## O-precovered Rh(111) (6.0 O per nm²) with adsorbed RhCl(PF3), 1.01 nm² cell
rev-vdW-DF2 results
shortest bond from adsorbate Rh to surface Rh: 2.48 Å
shortest bond from adsorbate Cl to surface Rh: 2.40 Å
Rh-Cl bond length within the adsorbate: 2.38 Å
Rh-P bond length within the adsorbate: 2.15 Å
longest F-P bond length within the adsorbate: 1.57 Å